the BaRh2B2 (1 0 1) surface (space group I4/mmm, no. 139) (3.7 Å thick) was studied in PBEsol+DMFT, where its largest long-lived d-shell local moment in the paramagnetic state equals 0.043 Bohr magnetons, its largest instantaneous d-electron local moment equals 1.172 Bohr magnetons and its ratio of the quasiparticle effective mass to the band mass equals 1.030.